We ran DFT-r2SCAN on Ba2AcPuO6 (P21/c) and found that its closest Pu–O contact distance is 2.14 Å, its closest Ac–O contact distance is 2.47 Å and its closest Ba–O contact distance is 2.67 Å.
We ran DFT-r2SCAN on Au$_{3}$CrTi$_{4}$ (P4/mmm) and found that its closest Ti–Cr contact distance is 2.61 Å and its closest Ti–Au contact distance is 2.79 Å.